DFT results

- Mg5PdO4 (R-3m): GGA-PBE density 4.36 g/cm³, energy above competing phases 100 meV/atom, cohesive energy 4.56 eV/atom, states at Fermi level 0.10 per eV per atom
- CrCeB4 (Cmmm): r2SCAN meta-GGA density 6.35 g/cm³, energy above competing phases -14 meV/atom, cohesive energy 5.96 eV/atom, states at Fermi level 0.62 per eV per atom
- Fe2BaN2 (I4/mmm): r2SCAN meta-GGA density 6.69 g/cm³, energy above competing phases 115 meV/atom, cohesive energy 4.53 eV/atom, states at Fermi level 0.18 per eV per atom
- Ni3CuAl2 (P-3m1): r2SCAN meta-GGA density 7.12 g/cm³, cohesive energy 4.65 eV/atom, states at Fermi level 0.54 per eV per atom
- SnMn2SeS3 (Amm2): r2SCAN meta-GGA density 4.62 g/cm³, energy above competing phases 37 meV/atom, cohesive energy 3.82 eV/atom
- Mn2Ce (Fd-3m): r2SCAN meta-GGA density 7.04 g/cm³, energy above competing phases 18 meV/atom, cohesive energy 3.47 eV/atom, states at Fermi level 1.02 per eV per atom
- Bi2AlCs3 (Ibam): GGA-PBE density 4.68 g/cm³, energy above competing phases -11 meV/atom, cohesive energy 2.12 eV/atom
- Fe2MnTa (Fm-3m): r2SCAN meta-GGA density 11.06 g/cm³, cohesive energy 5.09 eV/atom, states at Fermi level 0.697 per eV per atom
- Cs2PdCl4 (P4/mmm): GGA-PBE density 3.10 g/cm³, energy above competing phases -47 meV/atom, cohesive energy 3.01 eV/atom [measured: density 3.39 g/cm³ (tetragonal)]
- Pd2BaAs2 (I4/mmm): r2SCAN meta-GGA density 7.82 g/cm³, energy above competing phases -15 meV/atom, cohesive energy 4.05 eV/atom, states at Fermi level 0.39 per eV per atom
- Ac3SbSe3 (R3c): r2SCAN+rVV10 density 7.96 g/cm³, energy above competing phases 0 meV/atom, cohesive energy 5.33 eV/atom
- BiLaBa2O6 (Fm-3m): r2SCAN meta-GGA density 6.90 g/cm³, energy above competing phases 29 meV/atom, cohesive energy 5.30 eV/atom
- rocksalt rubidium chloride: r2SCAN meta-GGA density 2.77 g/cm³, cohesive energy 3.25 eV/atom [measured: density 2800 kg/m³ (cubic, 298 K), cohesive energy 3.17 eV per atom (NaCl structure)]
- Hf2N2Te (I4/mmm): r2SCAN+rVV10 density 10.04 g/cm³, energy above competing phases 92 meV/atom, cohesive energy 6.69 eV/atom
- MnLaLiTe3 (P6322): r2SCAN meta-GGA density 5.37 g/cm³, cohesive energy 3.79 eV/atom
- MoEuBa2O6 (Fm-3m): r2SCAN meta-GGA density 6.65 g/cm³, energy above competing phases 7 meV/atom, cohesive energy 5.81 eV/atom, states at Fermi level 0.35 per eV per atom
- Cu2CsF7 (Cmmm): r2SCAN meta-GGA density 4.56 g/cm³, energy above competing phases 10 meV/atom, cohesive energy 3.44 eV/atom
- CoCsF4 (P4/mmm): GGA-PBE density 4.28 g/cm³, energy above competing phases 23 meV/atom, cohesive energy 3.91 eV/atom
- CsScBr3 (P63/mmc): r2SCAN+rVV10 density 4.36 g/cm³, energy above competing phases -3 meV/atom, cohesive energy 3.83 eV/atom, states at Fermi level 0.38 per eV per atom
- Eu2OBr2 (Ibam): GGA-PBE density 5.92 g/cm³, energy above competing phases 5 meV/atom, cohesive energy 4.31 eV/atom, states at Fermi level 0.19 per eV per atom
- Fe7As (I4/mmm): r2SCAN meta-GGA density 7.95 g/cm³, energy above competing phases 20 meV/atom, cohesive energy 4.46 eV/atom, states at Fermi level 0.54 per eV per atom
- Ru2LaNaO6 (R32): r2SCAN meta-GGA density 6.54 g/cm³, energy above competing phases 24 meV/atom, cohesive energy 5.40 eV/atom, states at Fermi level 0.30 per eV per atom
- Ta6ZrB4C5 (R-3m): GGA-PBEsol density 12.77 g/cm³, states at Fermi level 0.25 per eV per atom
- MoWTa3C4 (R3m): GGA-PBE density 13.78 g/cm³, energy above competing phases 35 meV/atom, cohesive energy 8.25 eV/atom, states at Fermi level 0.25 per eV per atom
- KInSn2 (I-42d): r2SCAN meta-GGA density 5.01 g/cm³, energy above competing phases 19 meV/atom, cohesive energy 2.70 eV/atom
- Cs2RbAgI4 (I-42m): r2SCAN+rVV10 density 4.66 g/cm³, energy above competing phases 38 meV/atom, cohesive energy 2.79 eV/atom
- PaScBa2O6 (Fm-3m), no spin: r2SCAN+U density 6.85 g/cm³
- CoSiF8 (C2/m): r2SCAN+U density 3.45 g/cm³, energy above competing phases 60 meV/atom
- TlF (thallium monofluoride) (F-43m): GGA-PBE density 6.35 g/cm³, energy above competing phases 58 meV/atom, cohesive energy 3.26 eV/atom [measured: TlF (Pbcm): cohesive energy 3.02 eV per atom (heats of formation); TlF (orthorhombic, Pbcm): density 8.36 g/cm³]
- ScAuBa2O4 (P4/mmm): r2SCAN meta-GGA density 6.79 g/cm³
- TcMnAc2O6 (Fm-3m): r2SCAN+U density 8.73 g/cm³, energy above competing phases 17 meV/atom
- Fr2CdSnPo4 (C2): r2SCAN+rVV10 density 6.97 g/cm³, energy above competing phases 14 meV/atom